Calculated properties

PtSiTi (010) surface (Pnma), film thickness 9.5 Å
functional: DFT-PBEsol
work function: 4.49 eV

NTh, (001) thin film, ~13 Å thick, outermost Th replaced by Hf
functional: DFT (LDA)
remark: doubtful
work function: 3.13 eV

NbSi2Ti (010) surface (Immm), film thickness 6.7 Å
functional: DFT-PBEsol
work function: 3.90 eV

S10Sn4Ti, Cl_S center (site 1 of 5) in a sheet, doped with 5% chlorine
functional: DFT-PBEsol
work function: 5.55 eV